Computed values

Bi at the Σ11 (113)[1-10] symmetric tilt grain boundary in fcc Cu, substituting for Cu 1.2 Å from the boundary plane, one solute atom per 0.85 nm² | DFT (r2SCAN) (remark: this method missed its lab check) | segregation energy from a substitutional site in bulk Cu (negative if bound): -0.45 eV